Computed values

| Crystal | Space group | Case | Method | Remark | Result |
|---|---|---|---|---|---|
| Ta4NbGa3 | I4/mmm, No. 139 | - | r2SCAN | doubtful: two programs disagree under PBEsol | k (589 nm) 3.270 |
| Mn5Co | P-62m | +4.5% shear strain between [0001] and [11-20] | PBEsol | doubtful: two programs disagree under PBEsol | k (589 nm) 6.111; refractive index at 193 nm 0.888; k (193 nm) 2.076 |
| ditantalum boride | I4/mcm, No. 140 | (001) biaxial strain, ε = +4.5% | PBEsol | doubtful: two programs disagree under PBEsol | k (589 nm) 2.585 |
| Ag4C4N4Te3S | Pm, No. 6 | (001) biaxial strain, ε = +1.5% | GW (G₀W₀@HSE06) | doubtful | k (589 nm) 0.000 |
| YLu2Au3 | P4/mmm, No. 123 | - | LAK | doubtful | k (589 nm) 2.448 |
| Lu2MoWN6 | R3, No. 146 | - | PBEsol | doubtful: two programs disagree under PBEsol | k (589 nm) 1.754 |
| MoW2Al6 | C222, No. 21 | - | PBEsol | doubtful: two programs disagree under PBEsol | k (589 nm) 2.389 |
| As4Se2S3 | C2/c, No. 15 | -3.6% [100] uniaxial strain | rev-vdW-DF2 | doubtful | k (589 nm) 1.677 |